We ran RPBE on r2SCAN geometries on a Ge_i center in tetragonal Ti2N [P42/mnm] (remark: not checked against measurements; a lower, disordered structure isn't counted; it pushes an atom of N off its site) and found that its heat of solution of Ge from bulk germanium is 3.50 eV.
When the reaction Si(nPr)(OMe)3 → C6H15O3Si* + H* (by C-H scission; Si(nPr)(OMe)3 = trimethoxy(propyl)silane) on clean Cu(111) (surface cell area 1.48 nm², p = 10 Pa) is calculated with transition-state theory on r2SCAN+rVV10 (remark: this method missed its lab check on sticking probabilities; assumes that the H is carried off; with estimated vibrations), the base-10 logarithm of the per-site net rate in s⁻¹ at 150 °C, assuming no competing reactions is -2.4, the base-10 logarithm of the per-site net rate in s⁻¹ at 250 °C, assuming no competing reactions is -2.2, the base-10 logarithm of the per-site net rate in s⁻¹ at 350 °C, assuming no competing reactions is -2.2 and the base-10 logarithm of the per-site net rate in s⁻¹ at 450 °C, assuming no competing reactions is -2.2.
We ran r²SCAN on an O atom (bonded to 2 In and 1 Ga; 2.79 Å from the defect) at an O vacancy holding two H (charge +2; as one H on metal and a hydroxyl; the missing O was bonded to 3 In and 1 Ga; nearest metals In at 2.2 Å, In at 2.2 Å, In at 2.3 Å, Ga at 2.4 Å and In at 3.1 Å) in amorphous In-Ga-Zn oxide (In:Ga:Zn = 4:1:1) (remark: such values missed their lab check; a learned potential made the glass) and found that its ¹⁷O quadrupole coupling C_Q (eQV_zz/h) is 4.98 MHz and its EFG asymmetry parameter η is 0.19.
When solid Rh(C8H12)(C9H7) (C8H12 has SMILES CC1=C(C)C(C)=C1C, C9H7 has SMILES c1cc[c-]2cccc2c1) (molecular crystal, space group P21, 2 formula units per primitive cell, hypothetical packing copied from the Co analogue) is calculated with r2SCAN-D4//rev-vdW-DF2 (remark: the same calculation in rev-vdW-DF2 missed its lab check on differences between like compounds), the static sublimation energy without vibrational contributions is 95.1 kJ/mol, the ΔH_subl at T = 298 K is 89.6 kJ/mol and the change in D4 dispersion energy on sublimation (static, gas minus crystal) is 67.3 kJ/mol.
We ran r2SCAN + harmonic transition-state theory on a Si dangling bond (backed by three Si, a centre of the Pb family) near the interface of interface model 2 of SiO2 on Si(001) (1.2 Å into the Si from interface 2, total charge 0, reaction: Si• + H2 → Si-H + H) (remark: one path at one site in one model; the released atom ends up bonded, not free; only H's modes are counted; no tunnelling; the same calculation in HSE06 missed its lab check) and found that its forward H/D kinetic isotope effect at 125 °C is 3.6, its forward H/D kinetic isotope effect at 400 °C is 2.6, its factor by which the reverse reaction is faster with hydrogen than with deuterium at 125 °C is 2.4 and its factor by which the reverse reaction is faster with hydrogen than with deuterium at 400 °C is 1.8.
When the reaction O-H* + WCl5 → O-WCl4* + HCl on amorphous Al2O3 with 7.2 OH/nm² (lateral cell area: 1.11 nm²) is calculated with HSE06-D3(BJ)//r2SCAN+rVV10 (remark: r2SCAN+rVV10 missed its lab check on barriers; a lower path may exist; one patch of a glass that a learned potential made; the slab has a lower form), the ΔE‡ relative to the separated reactants is -1.54 eV.
We ran transition-state theory on optB88-vdW//r2SCAN+rVV10 on tricarbonyl(trimethylenemethane)ruthenium adsorbed on TiN(111) ending in a complete oxygen layer at the would-be nitrogen sites, with every third O atom bonded to H (surface cell area 0.93 nm², p = 10 Pa) (remark: not checked against measurements) and found that its log10(θ) at adsorption-desorption equilibrium for the intact molecule, 250 °C, reactions ignored is -6.4.
We ran r²SCAN on the (B_C–H_i) defect complex in 4H-SiC [P63mc] (4H host, defect of charge 0 at the C site having 4 Si atoms 1.89 Å away) (remark: such values missed their lab check; the frozen core may make Si's shifts 10 to 20% too large) and found that its initial-state Si 2p core-level shift (CLS) in binding energy vs. pristine bulk, mean over 2 atoms 1.8 Å from the defect centre is 0.07 eV, its initial-state Si 2p core-level shift (CLS) in binding energy vs. pristine bulk, mean over 2 atoms 2.3 Å from the defect centre is -0.41 eV, its initial-state Si 2p core-level shift (CLS) in binding energy vs. pristine bulk, mean over 2 atoms 3.1 Å from the defect centre is 0.10 eV and its initial-state chemical shift of the silicon 2p binding energy for one atom 4.9 Å from the centre of the defect, referenced to the perfect lattice is -0.07 eV.
We ran HSE06-D3(BJ)//r2SCAN+rVV10 on acetic acid adsorbed on Cu2O(100) with 5.6 bridging OH/nm² (model of native copper oxide) (lateral cell area: 1.43 nm²) (remark: not checked against measurements) and found that its adsorption energy for molecular (undissociated) adsorption, negative if favourable is -0.89 eV.
When a freestanding Hf0.5Zr0.5O2 membrane with (110) faces and 6 cation layers, derived from the tetragonal P42/nmc polymorph (3.6 x 3.6 x 5.2 Å reference cell for hkl, interleaved Hf and Zr planes, top and bottom surfaces each with 4 H2O adsorbed per 26 Å² cell) is calculated with r2SCAN+rVV10 (remark: not checked against measurements), the mean cation Bader charge Q_B in cation layer 1 from the surface, averaged over the upper and lower faces is 2.71 e, the mean cation Bader charge Q_B in cation layer 2 from the surface, averaged over the upper and lower faces is 2.67 e and the mean cation Bader charge Q_B in cation layer 3 from the surface, averaged over the upper and lower faces is 2.68 e.
When aluminum replacing indium at the intrinsic stacking fault on the (111) plane in cubic InSb [F-43m] (defect charge 0, its bulk site taken as zero) is calculated with HSE06 on r2SCAN geometries (VASP) (remark: not checked against measurements), the site energy ΔE in a hexagonal (h) stacking environment, 0.5 Å from the centre of the planar defect towards the cation-terminated face is 0.012 eV, the site energy E_site in hexagonal (ABA) stacking at a distance of 3.3 Å from the central plane of the fault in the anion-face direction is 0.014 eV and the relative energy of the site with local cubic stacking 4.3 Å from the fault midplane on the cation-face side is 0.002 eV.
When wurtzite AlN ((0001) film at -1% biaxial strain, single domain) is calculated with GGA-PBEsol (remark: not checked against measurements), the C11 is 396 GPa, the C12 is 151 GPa, the C13 is 108 GPa, the C33 is 383 GPa and the C44 is 107 GPa.
We ran r2SCAN+rVV10//rev-vdW-DF2 on cymene adsorbed on Ru(10-11) (cymene: p-cymene) (remark: the same calculation in rev-vdW-DF2 missed its lab check on binding energies) and found that its ΔG_ads (harmonic approximation, 200 °C, 10 Pa) is -2.03 eV, its ΔG_ads (harmonic approximation, 300 °C, 10 Pa) is -1.71 eV and its ΔG_ads (harmonic approximation, 400 °C, 10 Pa) is -1.40 eV.
We ran r²SCAN on an O atom (bonded to 1 In, 1 Ga and 1 Zn at 1.82 to 2.16 Å) in InGaZnO4 (amorphous, low density, 5.24 g/cm³) (non-defective cell, melt-quench realization 7) (remark: such values missed their lab check; a learned potential made the glass) and found that its ¹⁷O quadrupole coupling C_Q (eQV_zz/h) is 3.87 MHz and its EFG asymmetry parameter η is 0.54.
When D022-TiGa3 ((101)-oriented single crystal, current direction [010], completely diffuse boundary scattering at the surfaces) is calculated with r2SCAN + a Boltzmann size-effect model (remark: not checked against measurements; its bulk resistivity comes from a calculation that missed its lab check), the electrical resistivity as a 5 nm thin film at 295 K is 30.4 μΩ-cm, the electrical resistivity as a 10 nm thin film at 295 K is 21.2 μΩ-cm and the electrical resistivity as a 20 nm thin film at 295 K is 16.1 μΩ-cm.
We ran ωB97M-V/SMD//B3LYP-D4 on the fifth transition state in the aqueous cleavage of the Si-O bond of SiF3-OSiH3 (a cluster model of SiO2) by HO2⁻ (keeping its O-O bond) (3 further explicit waters, etchant at 1 mol/L, associative path; at this point: Si-O breaks) and found that its WBI(Si–O_leaving) is 0.08, its IAO charge on the central Si atom is 1.98 e and its IAO atomic charge on the departing O atom is -0.90 e.
When the exchange reaction WF6(g) + BH3(g) → WHF5(g) + BH2F(g) is calculated with PW6B95-D3(BJ)//ωB97X-D3(BJ) (ωB97X-V for some structures) (remark: not checked against measurements), the singlet TS enthalpy at 298 K with respect to the isolated reactants (step 2 of 2) is 11.4 kJ/mol.
We ran r2SCAN+rVV10 on an N atom (bonded to 2 C and Hf, and to Ir of the surface; one of 2 alike) of intact adsorbed Hf(NMe2)4 on clean Ir(111) (adsorbate coverage of 0.98 per nm²) and found that its N-C bond distance is 1.47 Å, its N-Hf bond distance is 2.34 Å, its N–Ir bond length to the surface is 2.12 Å and its height above the topmost non-hydrogen atom of the adsorbate-free surface is 2.3 Å.
When Cl at the coincidence interface of Cu(111) with Al-terminated α-Al2O3(0001) (substituting for Cu 0.8 Å from the interface plane, one solute atom per 0.72 nm², matched at 13:4 surface cells, rotated by 13.9°, Al2O3 strained by -4.2% and -4.2%) is calculated with r²SCAN (remark: not checked against measurements; an idealized interface, with no sites tried inside the Al2O3; the cell's two interfaces act on each other across the thin layer), the segregation energy ΔE_seg from a bulk Cu substitutional site (negative if bound) is -1.96 eV.
When NbPtSi [Pnma] (r2SCAN structure, axes b < a < c) is calculated with r2SCAN + Boltzmann transport with a constant mean free path (remark: this method missed its lab check; the bands' parts of the mean Hall coefficient nearly cancel, so unequal scattering could change even its sign), the apparent carrier density 1/(e·abs(⟨R_H⟩)) at 295 K is 1.92 ×10²² cm⁻³ and the Hall-effect mobility at 295 K per nm of carrier mean free path is 1.64 cm2/V·s.
We ran GGA-PBEsol on wurtzite GaN with 16.7% Zn and 16.7% Hf on the cation sublattice (zero pressure, single Ga32Zn8Hf8N48 SQS realization, uniform (no nucleation or domain walls) switching through the layered hexagonal structure) (remark: the same calculation in r2SCAN+rVV10 missed its lab check; real films switch at far lower fields) and found that its intrinsic coercive field from the maximum slope of the switching path, forward is 22.7 MV/cm and its E_c (intrinsic, max. path slope, backward) is 23.8 MV/cm.
When a Zn atom (neighbours O at 1.99, 2.08, 2.13 and 2.23 Å; H at 1.74 Å; nearest metal In at 3.02 Å; 1.74 Å from the defect) at an O vacancy holding one H (charge 0; as H on metal; the missing O was bonded to 1 In and 3 Zn; nearest metals Zn at 1.7 Å, In at 1.9 Å, Zn at 2.1 Å, Zn at 2.6 Å and Zn at 3.5 Å) in amorphous multicomponent oxide with In, Ga and Zn cations in a mole ratio of 1:1:2 is calculated with HSE06 on r2SCAN geometries (remark: a learned potential made the glass; it may ionize in a larger cell; this form is never the stable one in HSE06), the s contribution to the local spin moment in the PAW sphere is 0.016 electrons, the on-site p spin magnetisation within the PAW radius is 0.013 electrons and the d-orbital spin population in the atom's PAW sphere is 0.004 electrons.
We ran LC-ωPBE-D3(BJ)/SMD//B3LYP-D4 on SiF3–OSiH3 + H2O (aqueous Si–O cleavage assisted by HF, SiO2 cluster model) (1 M etchant, 3 more waters treated explicitly, associative channel) (remark: this method missed its lab check) and found that its G_rel of the reactant complex (RC) at 25 °C, with the infinitely separated reactants set to zero is 30.2 kJ/mol, its free energy of the Si–O bond-forming transition state TS1 relative to the isolated reactants at 25 °C is 40.2 kJ/mol, its Gibbs free energy of the first intermediate (adduct) relative to the separated reactants at 25 °C is 14.1 kJ/mol, its G(TS2, 2 H transfers) − G(separated reactants) at 25 °C is 24.3 kJ/mol, its relative free energy at 25 °C of the adduct formed as the second intermediate, with the sum of the isolated reactants set to zero is 14.4 kJ/mol and its ΔG(INT3, adduct) vs. separated reactants at 25 °C is 37.4 kJ/mol.
When AlN, layered hexagonal, buckling suppressed by constraint, In dopant on 4.17% of cation sites (cell and ions relaxed to zero stress, single Al46In2N48 SQS cell) is calculated with r2SCAN+rVV10, the effective CN of Al is 4.6, the average bond distance of Al to its bonded neighbors is 1.948 Å, the effective CN of In is 4.9, the average bond distance of In to its bonded neighbors is 2.125 Å, the effective CN of N is 4.6 and the average bond distance of N to its bonded neighbors is 1.952 Å.
We ran r2SCAN+rVV10//rev-vdW-DF2 on the reaction CH3C(CH2)CH2* + O* → CH3C(CH)CH2* + OH* on the Mo(110) surface (remark: the same calculation in rev-vdW-DF2 missed its lab check) and found that its activation energy relative to the separately adsorbed reactants is 1.42 eV.
When the reaction Al(CH3)2BrCl* → Al(CH3)BrCl* + CH3* on Al-terminated γ-TiAl(110) is calculated with harmonic transition-state theory on optB88-vdW//rev-vdW-DF2 (remark: the same calculation in rev-vdW-DF2 missed its lab check on barriers; a lower path, on which other bonds change too, may exist), the log10 of the forward rate constant in s⁻¹ at 200 °C is 1.1, the log10 of the forward rate constant in s⁻¹ at 300 °C is 3.2, the log10 of the forward rate constant in s⁻¹ at 400 °C is 4.6 and the base-10 logarithm of the per-site reverse rate constant in s⁻¹ at 300 °C and unit coverages is 1.7.
When Si-doped InAs (F-43m, 6.25% of In sites substituted, 1.1×10²¹ cm⁻³) (periodic doping, neutral charge state, lattice vectors held at pristine r2SCAN+rVV10 values, SOC off) is calculated with TASK on r2SCAN geometries (remark: the same calculation in HSE06 missed its lab check), the Moss–Burstein shift from rigid-band filling of the pure host to the same electron concentration is 1.528 eV, the optical effective mass of the undoped host in the rigid-band approximation at the same electron concentration is 0.272 m0 and the unscreened plasma energy E_p for an equal density of conduction electrons in the frozen band structure of the undoped crystal is 2.37 eV.
We ran scalar-relativistic Hartree-Fock on the isolated neutral Co–Zn diatomic system (lowest state found, head-on (180° c.m. scattering), c.m. energies) (remark: not checked against measurements) and found that its distance of closest approach r_0 at E = 3 eV is 2.000 Å, its distance of closest approach r_0 at E = 10 eV is 1.570 Å, its distance of closest approach r_0 at E = 30 eV is 1.272 Å, its distance of closest approach r_0 at E = 100 eV is 0.988 Å, its distance of closest approach r_0 at E = 300 eV is 0.755 Å and its distance of closest approach r_0 at E = 1000 eV is 0.533 Å.
When migration of the N atom deeper into Pt at its (111) surface (2 N adatoms per cell (4.2 per nm²), the least tightly bound one going from its lowest-energy adsorbed state to its lowest-energy absorbed state up to 2.15 Å deep, the rest staying on the surface) is calculated with BEEF-vdW on rescaled rev-vdW-DF2 geometries (remark: not checked against measurements; metastable, as a structure with two adatoms bonded lies lower), the overall ΔE‡ (no ZPE correction) is 0.88 eV.
We ran r2SCAN on HSE06 geometries on interstitial O in monoclinic ZrO2 [P21/c] (charge +1, spin 1/2, about C1 symmetry, nucleus: Zr with 8 O at 2.10 to 2.30 Å, 2.19 Å from the atom with the most spin) (remark: this charge is never the stable one; the isotropic part is numerically unsure by about 3 MHz; the isotropic part lacks core polarization; in a test radical the isotropic part was over 25% off the all-electron value) and found that its isotropic hyperfine parameter a for zirconium-91 is 8.33 MHz.
We ran HSE06 + one-dimensional multiphonon theory on interstitial Ta in monoclinic HfO2 [P21/c] (net spin 1 μB at charge +4 and 0 μB at charge +3) (remark: the spin is unsure; an unsure charge correction; other routes probably dominate; such values missed their lab check badly, and real capture can be far faster) and found that its direct multiphonon electron capture cross-section at 300 K, charge state +4 is 6.2e-23 cm², its direct multiphonon electron capture cross-section at 150 K, charge state +4 is 1.2e-23 cm², its direct multiphonon electron capture cross-section at 450 K, charge state +4 is 6.1e-22 cm², its electron capture coefficient C_n at 300 K by direct multiphonon capture, initial charge state +4 is 5.8e-16 cm³/s and its local Arrhenius activation energy of the electron-capture cross-section σ_n at about 300 K, trap charge +4 before capture is 0.11 eV.
When MoO2Cl2 adsorbed on a full inhibitor layer of (dimethylamino)trimethylsilane (bound by SiMe3(NMe2) → SiC5H14N* + ½ H2; 2.0 per nm²) on clean Co(0001) (surface cell area 1.47 nm², p = 10 Pa) is calculated with transition-state theory on r2SCAN+rVV10 (remark: not checked against measurements; with estimated vibrations), the log10(θ) at adsorption-desorption equilibrium for the intact molecule, 400 °C, reactions ignored is 0.0.